Within r²SCAN, Mn3ZnN antiperovskite is found to have a bulk modulus B0 of 132 GPa.
Within r²SCAN, Pd7Au3 in C2/m, #12 is found to have a bulk modulus B0 of 174 GPa.
Within r²SCAN, Sr3Ni7N4 in Immm is found to have a bulk modulus B0 of 108 GPa.
chalcopyrite MgSnAs2 was studied in r²SCAN, where its bulk modulus B0 equals 53 GPa.